First-principles data

crystal; symmetry; theory; mean atomic volume [Å3/atom]
Rb2TiF4Cl2; C2/m; mBEEF; 21.9
InGa₆P₄Sb₃; Cm; r2SCAN; 24.3
Ta₂NbN₃; Amm2; PBEsol; 10.6
magnesium cyanamide (MgCN₂); R3̄m; OFR2; 10.7